A Zn atom (bonded to 4 O; 3.98 Å from the defect) at interstitial H (charge -1; as H on metal; nearest metals Zn at 1.6 Å, Zn at 1.7 Å, Zn at 2.9 Å, Ga at 3.2 Å and In at 3.5 Å) in amorphous indium gallium zinc oxide with an atomic ratio of In:Ga:Zn = 1:1:4 was studied in HSE06 on r2SCAN geometries (remark: such values missed their lab check; a learned potential made the glass; usually not the lowest form at this charge; includes a lasting rearrangement of the glass), where its ⁶⁷Zn C_Q equals 24.6 MHz.
A C atom (in C4H10AlO4; bonded to 2 O and 2 C) of the adsorbed product of the step O-AlMe(OiPr)* + O3 → O-AlMe(OCMe2-OOOH)* (earlier: AlMe2(OiPr) monomer binds at O-H and loses Me as CH4) on α-cristobalite SiO$_2$(101) surface with 4.9 single silanol groups per nm² (coverage 0.61 per nm²) was studied in PBEsol ΔSCF on r2SCAN+rVV10 geometries (remark: not checked against measurements; the product may have lower forms), where its carbon 1s core-electron binding energy shift (ΔCEBE) relative to C bonded to H, O and 2 C in gaseous (CH3)2AlOCH(CH3)2 equals 1.33 eV.
Within LAK on r2SCAN geometries, a Zn atom (bonded to 4 O; 3.94 Å from the defect) at interstitial H (charge -1; as a hydroxyl; nearest metals Ga at 2.4 Å, Zn at 2.6 Å, In at 2.6 Å, Ga at 3.0 Å and Ga at 3.1 Å) in reduced-density amorphous InGaZnO$_4$ (ρ = 4.75 g cm⁻³) (remark: such values missed their lab check; a learned potential made the glass; metals trap two of the electrons, and in HSE06 such forms are almost never as stable as charge +1; includes a lasting rearrangement of the glass) is found to have a ⁶⁷Zn C_Q of 23.5 MHz.
Within r2SCAN+rVV10, the reaction H* + H* → H2(g) (recombinative desorption) at neighbouring atoms of two dimers in one row (Si-H and Si-H) on H-covered Si(001)-2×1 doped with a single As atom at the first atom's dimer-partner site (no H on As, 2.36 nm² cell) (remark: not checked against measurements) is found to have a reaction energy including product desorption of 2.33 eV, a surface reaction energy excluding product desorption of 2.29 eV and an E$_{des}$ of the gaseous product of 0.04 eV.
the gas-phase reaction GaMe2(OtBu) → GaMe2(OH) + Me2C=CH2 was studied in transition-state theory on r2SCAN-D4//PBE0-D3(BJ) (remark: not checked against measurements), where its log10 of the high-pressure-limit rate constant in s⁻¹ at 200 °C equals -11.5, its log10 of the high-pressure-limit rate constant in s⁻¹ at 300 °C equals -7.1 and its log10 of the high-pressure-limit rate constant in s⁻¹ at 400 °C equals -4.0.
SiHCH$_3$_ads on nickel (111) was studied in rev-vdW-DF2 (remark: this method missed its lab check), where its formation energy referenced to gas-phase CH$_4$, SiH$_4$ and H$_2$ equals -1.37 eV.
Within r2SCAN+rVV10, O-deficient, Ga-doped monoclinic ZrO$_2$ (P21/c), 6.25% of cation sites holding Ga and 1.56% of O sites empty for charge neutrality (clamped to the polar phase's (111) plane at +2% biaxial strain, in its own lowest orientation, one quasi-random Zr30Ga2O63 cell) is found to have an average Z*$_{Born}$(Ga) of 3.52 e, an average Z*$_{Born}$(Zr) of 5.29 e and an average Z*$_{Born}$(O) of -2.63 e.
the isolated neutral Rb–Bi diatomic system (lowest electronic state found, relative to the separate atoms) was studied in scalar-relativistic Hartree-Fock (remark: not checked against measurements; lacks spin-orbit coupling, which matters here), where its E$_{int}$ at R = 1.1 Å equals 196.4 eV, its E$_{int}$ at R = 1.2 Å equals 134.6 eV, its E$_{int}$ at R = 1.3 Å equals 93.97 eV, its E$_{int}$ at R = 1.4 Å equals 66.42 eV, its E$_{int}$ at R = 1.5 Å equals 47.35 eV and its E$_{int}$ at R = 1.6 Å equals 34.00 eV.
Within r2SCAN ΔSCF, aluminum on the lanthanum site in A-La$_2$O$_3$ (charge 0, atom: O with 1 Al at 1.79 Å and 3 La at 2.54 to 2.65 Å, 1.8 Å from the defect) (remark: such values missed their lab check) is found to have an O 1s binding energy shift with respect to the corresponding site in the pristine bulk of 0.38 eV, a ΔE$_B$(O 1s) relative to the perfect-crystal O site average of 0.52 eV, an O 1s initial-state CLS vs. the equivalent site in defect-free bulk of 0.07 eV and a ΔE$_B$(O 1s) due to final-state effects (vs. the same site in the pristine host) of 0.31 eV.
Within harmonic transition-state theory on rev-vdW-DF2, the splitting of adsorbed H$_2$ into 2 adsorbed hydrogen atoms on the ruthenium (0001) surface carrying 3.9 C$_2$H$_5$ species per square nanometer (1.02 nm² cell) (remark: this method missed its lab check on clean surfaces' barriers) is found to have a log10 of the reverse rate coefficient in s⁻¹ per surface site at 300 °C, for unit coverages of the reacting species of 7.5 and a log10 of the probability of reaction per impinging gas molecule at 300 °C, provided the layer does not block it of 0.0.
Within r2SCAN+rVV10, W(NtBu)2(NMe2)2 adsorbed on hydroxylated monoclinic HfO2(-111), with 2.3 terminal OH, 2.3 bridging OH and 2.3 H2O per nm² (coverage 0.57 per nm², intact) is found to have an E$_{def}$,surf of 0.58 eV, an adsorbate deformation energy of 0.44 eV, an adsorbate-slab interaction energy, excluding deformation energies of -2.16 eV and an adsorption energy contribution from nonlocal vdW correlation of -0.94 eV.
Within RPBE on r2SCAN geometries, silicon diffusing by the vacancy mechanism in NbN [P-6m2] (on N's site, paired with a vacancy of N) (remark: not checked against measurements) is found to have a vacancy–solute binding energy, positive for attraction of 0.33 eV.
Vacancy-mediated palladium diffusion on the iridium sublattice in face-centered cubic Ir (path: the lowest for long-range travel) was studied in r2SCAN, where its migration barrier equals 2.66 eV.
cleavage of the Hf–HN(CH$_3$)$_2$ bond in adsorbed Hf(HN(CH$_3$)$_2$)(NH), yielding Hf(NH)* + HN(CH$_3$)$_2$*, on Hf/N-terminated HfN(100) was studied in harmonic transition-state theory on optB88-vdW//rev-vdW-DF2 (remark: the same calculation in rev-vdW-DF2 missed its lab check on barriers; the program warned about an electronic state), where its log₁₀ of the forward rate constant k$_f$ (s⁻¹) at 200 °C equals 4.2, its log₁₀ of the forward rate constant k$_f$ (s⁻¹) at 300 °C equals 5.7, its log₁₀ of the forward rate constant k$_f$ (s⁻¹) at 400 °C equals 6.7 and its log10 of the reverse rate coefficient in s⁻¹ per surface site at 300 °C, for unit coverages of the reacting species equals 6.6.
WF$_6$ on Si$_{0.5}$Ge$_{0.5}$(100) whose Si–Ge dimers carry OH on Si and H on Ge, alternating sides along the row (coverage 0.82 per nm², intact) was studied in RPBE-D3//r2SCAN+rVV10 (remark: not checked against measurements; one random arrangement of the alloy), where its adsorption energy, negative when adsorption is favourable equals -0.20 eV.
Within transition-state theory with Eckart tunneling on ωB97M-V//ωB97X-D3(BJ), gas-phase ligand exchange between AlH(CH$_3$)$_2$ and SiH$_2$I$_2$ to form AlH(CH$_3$)I and SiH$_2$ICH$_3$ (remark: not checked against measurements) is found to have a log10 of the ratio of reaction rate to collision rate at 100 °C in the high-pressure limit of -17.1, a log10 of the ratio of reaction rate to collision rate at 200 °C in the high-pressure limit of -14.8, a log10 of the ratio of reaction rate to collision rate at 300 °C in the high-pressure limit of -13.2 and a log10 of the ratio of reaction rate to collision rate at 400 °C in the high-pressure limit of -12.1.